| Compound | Space group | System | Theory | Result |
|---|---|---|---|---|
| Hf6AlGaN | #156 | on the lattice of Hf6InGaN | DFT-PBEsol | average DOS within approximately ±0.2 eV of the Fermi level 0.947 states/eV per atom |
| hexagonal close-packed Ru | - | - | DFT (r2SCAN) | average DOS within approximately ±0.2 eV of the Fermi level 0.762 states/eV per atom; average electron speed at the Fermi level 7.066 10⁵ m/s |